Computed values

With RPBE on rescaled rev-vdW-DF2 geometries, we obtain for one Mo dopant at a first-layer Rh lattice site of the Rh(110) slab (remark: the same calculation in rev-vdW-DF2 missed its lab check on pure metals) an E_f(Mo_Rh) with respect to solid Mo and Rh of -0.45 eV and a segregation energy relative to the equivalent site 5.2 Å below the surface (negative if this site is favored) of 0.53 eV.

With r2SCAN+rVV10 on rescaled rev-vdW-DF2 geometries, we obtain for Ga_Mo defect at a depth of 0.1 Å in Mo/Si-terminated tetragonal MoSi2(110) (remark: the same calculation in rev-vdW-DF2 missed its lab check on pure metals) an energy change on replacing one molybdenum atom with gallium drawn from gaseous GaH3 less 3/2 H2, the removed atom going to solid molybdenum of -0.24 eV and a segregation energy relative to the equivalent site 4.6 Å below the surface (negative if this site is favored) of -3.20 eV.

Calculations on indium incorporated at one Si lattice site 4.4 Å beneath the Si-terminated (111) surface of TiSi2 (C54) (axis convention a < b < c) with rev-vdW-DF2 (remark: this method missed its lab check on pure metals; the clean surface is partly reconstructed) yield an energy change on replacing one silicon atom with indium drawn from gaseous InH3 less 3/2 H2, the removed atom going to solid silicon of -0.45 eV.

Calculations on W in place of one Cu atom 2.1 Å below the Cu(111) surface with r2SCAN+rVV10 on rescaled rev-vdW-DF2 geometries (remark: the same calculation in rev-vdW-DF2 missed its lab check on pure metals) yield an E_f(W_Cu) with respect to solid W and Cu of 2.46 eV and a segregation energy relative to the equivalent site 4.1 Å below the surface (negative if this site is favored) of 0.09 eV.

Calculations on H in place of one Ru atom 1.3 Å below the Al-terminated RuAl(100) surface (H sits at the side of the vacancy, whose formation is included) with rev-vdW-DF2 (remark: this method missed its lab check on pure metals) yield a substitution energy (H taken from gaseous ½ H2, Ru returned to solid Ru) of 1.34 eV and a segregation energy relative to the equivalent site 4.3 Å below the surface (negative if this site is favored) of -0.06 eV.

With r2SCAN+rVV10 on rescaled rev-vdW-DF2 geometries, we obtain for a substitutional oxygen impurity on a host site 4.6 Å below the stepped (211) face of iridium (O does not stay on-site when relaxed) (remark: the same calculation in rev-vdW-DF2 missed its lab check on pure metals) an energy to replace one iridium atom with oxygen, using gaseous H2O minus H2 as the source and solid iridium as the sink of 4.19 eV.

With RPBE on rescaled rev-vdW-DF2 geometries, we obtain for Al/Co-terminated CoAl(110) with one Co atom 2.1 Å below the surface replaced by Br (Br does not stay on-site when relaxed) (remark: the same calculation in rev-vdW-DF2 missed its lab check on pure metals; metastable, as a structure with a displaced host atom lies over 1 eV lower) a substitutional defect formation energy E_f (Br source: gaseous HBr − ½ H2, Co sink: ferromagnetic solid Co) of 4.64 eV and a segregation energy relative to the equivalent site 4.1 Å below the surface (negative if this site is favored) of -1.32 eV.

Calculations on Si/Ti-terminated TiSi(210) with one Ti atom 0.4 Å below the surface replaced by P (axes b < c < a) with r2SCAN+rVV10 on rescaled rev-vdW-DF2 geometries (remark: the same calculation in rev-vdW-DF2 missed its lab check on pure metals) yield an energy change on replacing one titanium atom with phosphorus drawn from gaseous PH3 less 3/2 H2, the removed atom going to solid titanium of 1.89 eV and a segregation energy relative to the equivalent site 5.1 Å below the surface (negative if this site is favored) of -1.83 eV.

With rev-vdW-DF2, we obtain for Mo in place of one Ru atom 4.6 Å below the Ru(10-10) surface (remark: this method missed its lab check on pure metals) an E_f(Mo_Ru) with respect to solid Mo and Ru of -0.27 eV.

With RPBE on rescaled rev-vdW-DF2 geometries, we obtain for one niobium atom incorporated on the nickel sublattice of NiSi at 1.7 Å below the Ni/Si-terminated (111) face (indexed with b < a < c) (remark: the same calculation in rev-vdW-DF2 missed its lab check on pure metals; metastable, as a structure with a displaced host atom lies lower) a reaction energy for substituting Nb for Ni, consuming solid Nb and forming ferromagnetic solid Ni of 1.24 eV and a segregation energy relative to the equivalent site 4.0 Å below the surface (negative if this site is favored) of -0.26 eV.

With rev-vdW-DF2, we obtain for a single As-for-Ti substitution 4.0 Å under the terminating Al plane of Al3Ti(110) (As does not stay on-site when relaxed) (remark: this method missed its lab check on pure metals) an energy change on replacing one titanium atom with arsenic drawn from gaseous AsH3 less 3/2 H2, the removed atom going to solid titanium of 0.87 eV.

With r2SCAN+rVV10 on rescaled rev-vdW-DF2 geometries, we obtain for one W dopant at a first-layer Al lattice site of the Al(111) slab (remark: the same calculation in rev-vdW-DF2 missed its lab check on pure metals) an E_f(W_Al) with respect to solid W and Al of 0.43 eV and a segregation energy relative to the equivalent site 4.7 Å below the surface (negative if this site is favored) of 0.89 eV.

Calculations on the Si-terminated IrSi(011) surface with one Si atom at 4.5 Å depth replaced by Cl (indexed with b < a < c) with r2SCAN+rVV10 on rescaled rev-vdW-DF2 geometries (remark: the same calculation in rev-vdW-DF2 missed its lab check on pure metals; a whole plane shifted sideways, so it may depend on the slab's size) yield a Cl_Si defect formation energy with chemical potentials fixed by gas-phase HCl minus ½ H2 for Cl and the elemental solid for Si of 4.43 eV.

Calculations on one P dopant at a first-layer Mo lattice site of the Mo(110) slab with rev-vdW-DF2 (remark: this method missed its lab check on pure metals) yield an energy change on replacing one molybdenum atom with phosphorus drawn from gaseous PH3 less 3/2 H2, the removed atom going to solid molybdenum of -2.07 eV and a segregation energy relative to the equivalent site 4.4 Å below the surface (negative if this site is favored) of -1.79 eV.

Calculations on one gallium atom incorporated in MnP-type RhSi at the silicon lattice site 4.2 Å below the (011) surface terminated by silicon (indexed with b < a < c) with RPBE on rescaled rev-vdW-DF2 geometries (remark: the same calculation in rev-vdW-DF2 missed its lab check on pure metals) yield an energy change on replacing one silicon atom with gallium drawn from gaseous GaH3 less 3/2 H2, the removed atom going to solid silicon of -0.41 eV.

With BEEF-vdW on rescaled rev-vdW-DF2 geometries, we obtain for Ti in place of one Mo atom 1.5 Å below the Si-terminated Mo3Si(110) surface (remark: the same calculation in rev-vdW-DF2 missed its lab check on pure metals) an E_f(Ti_Mo) with respect to solid Ti and Mo of -0.75 eV and a segregation energy relative to the equivalent site 4.1 Å below the surface (negative if this site is favored) of 0.03 eV.

Calculations on tin incorporated at one lattice site of the silicon plane that terminates the (112) surface of tetragonal WSi2 with r2SCAN+rVV10 on rescaled rev-vdW-DF2 geometries (remark: the same calculation in rev-vdW-DF2 missed its lab check on pure metals) yield an impurity formation energy E_form for Sn in place of Si, relative to the elemental solids α-Sn and Si of -0.48 eV and a segregation energy relative to the equivalent site 4.4 Å below the surface (negative if this site is favored) of -2.59 eV.

With rev-vdW-DF2, we obtain for a substitutional Ni impurity at a lattice site 4.6 Å beneath the (111) surface of Pt (remark: this method missed its lab check on pure metals; magnetic, but relaxed without spin) a substitutional formation energy referenced to ferromagnetic solid Ni and to solid Pt of -0.19 eV.

With rev-vdW-DF2, we obtain for Al in place of one Nb atom 1.2 Å below the Si-terminated NbSi2(10-12) surface (remark: this method missed its lab check on pure metals) an E_f(Al_Nb) with respect to solid Al and Nb of 1.44 eV and a segregation energy relative to the equivalent site 4.1 Å below the surface (negative if this site is favored) of -1.59 eV.

Calculations on Al in place of one Co atom 3.8 Å below the Si-terminated CoSi2(111) surface with RPBE on rescaled rev-vdW-DF2 geometries (remark: the same calculation in rev-vdW-DF2 missed its lab check on pure metals; the thin clean slab is slightly more stable with its upper planes slid) yield a reaction energy for substituting Al for Co, consuming solid Al and forming ferromagnetic solid Co of 2.32 eV.

Calculations on the δ-Ni2Si(100) slab in which one Ni atom 0.7 Å below the Ni-terminated surface is replaced by Pt (indexed with b < a < c) with BEEF-vdW on rescaled rev-vdW-DF2 geometries (remark: the same calculation in rev-vdW-DF2 missed its lab check on pure metals; the clean slab may be magnetic) yield a reaction energy for substituting Pt for Ni, consuming solid Pt and forming ferromagnetic solid Ni of -0.39 eV.

Calculations on Sn in place of one Al atom in the top plane of the Al/Ni-terminated NiAl(110) surface with r2SCAN+rVV10 on rescaled rev-vdW-DF2 geometries (remark: the same calculation in rev-vdW-DF2 missed its lab check on pure metals) yield an impurity formation energy E_form for Sn in place of Al, relative to the elemental solids α-Sn and Al of 0.05 eV and a segregation energy relative to the equivalent site 4.2 Å below the surface (negative if this site is favored) of -1.64 eV.

Calculations on Ti in place of one Al atom 4.3 Å below the Al/Rh-terminated RhAl(110) surface with BEEF-vdW on rescaled rev-vdW-DF2 geometries (remark: the same calculation in rev-vdW-DF2 missed its lab check on pure metals) yield an E_f(Ti_Al) with respect to solid Ti and Al of 0.42 eV.

Calculations on magnesium incorporated substitutionally at one lattice site 4.0 Å into ferromagnetic cobalt from its (0001) surface with r2SCAN+rVV10 on rescaled rev-vdW-DF2 geometries (remark: the same calculation in rev-vdW-DF2 missed its lab check on pure metals) yield a reaction energy for substituting Mg for Co, consuming solid Mg and forming ferromagnetic solid Co of 1.07 eV.